Calculated properties

Formula & Case & Method & Remark & Ge-H distance at the transition state (a bond that the reaction forms) [Å] & Si-H distance at the transition state (a bond that the reaction breaks) [Å] & Ge-Si distance at the transition state (a bond that the reaction breaks) [Å] & Lower bound on the transition state's imaginary frequency [cm-1] \\
\hline
(2×1) Si$_{0.5}$Ge$_{0.5}$(100) with one hydrogen atom chemisorbed on each atom of the surface dimers & etch step (*Si)GeH3 + *Si-H → *Si + *Si + GeH4(g) (GeH4 leaving, with a neighbour's H; once the site has reacted with 2 H2), four-coordinate Ge site, Ge-H = 1.53/1.53/1.54 Å and Ge-Si = 2.39 Å in the initial state, 2.39 Å bond dissociates, 1.22 nm² periodic cell & r2SCAN+rVV10 & one random arrangement of the alloy & 1.62 & 2.02 & 3.26 & 270 \\